Formula; Symmetry; Theory; Calculated smallest valence-to-conduction band separation at the same k-point [eV]
Sr2TaN3; #15; HSE06 hybrid DFT; 3.56